In the lab, In (I4/mmm) shows a mean surface energy of 0.6 J/m².
Task: estimate the PBE result for the (0001) surface of In (R-3m) (9.8 Å film).
Answer: surface energy 0.34 J/m²

Task: estimate the PBEsol result for the (11-20) facet of Al2BAs3 (P3m1) (7.7 Å thick film) (remark: doubtful: it includes the strain energy of another functional's geometry).
Answer: surface energy 0.64 J/m²